Computed values

At the RPBE level, a (010) slab of orthorhombic Al5P3As2 [Imm2] (9.8 Å film) shows an ionization energy of 5.54 eV.
According to r2SCAN meta-GGA, a (001) slab of orthorhombic Th2CeO6 [Immm] (5.8 Å film) has an ionization energy of 4.25 eV.
At the r2SCAN meta-GGA level, a freestanding sheet of AlBP2 shows an ionization energy of 5.43 eV.
According to DFT (PBEsol), a (11-20) slab of rhombohedral SnGeSeTe [R3m] (4.2 Å film) has an ionization energy of 4.71 eV.
According to HSE06@PBE, a (001) slab of orthorhombic Ge [Cmcm] (19.8 Å film, hydrogen-capped) (remark: doubtful: the step to a band edge, which was taken from another method's bands, may not hold here) has an ionization energy of 4.47 eV.
At the DFT (PBEsol) level, a (11-20) slab of rhombohedral K2ClBr [R-3m] (6.8 Å film) shows an ionization energy of 5.52 eV.
At the DFT (PBE) level, a (11-20) slab of O3-type NaCoO2 (5.9 Å film) shows an ionization energy of 3.40 eV.
At the r2SCAN+rVV10 level, a (0001) slab of hexagonal La2O3 (12.4 Å film) shows an ionization energy of 5.83 eV.
At the DFT (PBE) level, a (010)-cut slab of ZrO2 (about 10 Å thick) shows an ionization energy of 7.01 eV.
At the DFT (PBEsol) level, the (010) surface of AlIn5As6 [Cm] (19.2 Å film) shows an ionization energy of 4.91 eV.
At the r2SCAN meta-GGA level, a sheet of Zr3TiS8 shows an ionization energy of 6.65 eV.
At the vdW-DF2 level, a freestanding sheet of monoclinic WTeS [C2/m] (1 layer) shows an ionization energy of 5.04 eV.